DFT results

triclinic copper tungstate | r2SCANh | elastic stiffness constant C<sub>33</sub> 204 GPa | elastic stiffness constant C<sub>44</sub> 81.6 GPa | elastic stiffness constant C<sub>66</sub> 76.7 GPa
B1 potassium fluoride | vdW-DF-cx | elastic stiffness constant C<sub>33</sub> 66.4 GPa | elastic stiffness constant C<sub>44</sub> 12.6 GPa | elastic stiffness constant C<sub>66</sub> 12.6 GPa [experiment: C44 12.81 GPa (single crystal, 298 K)]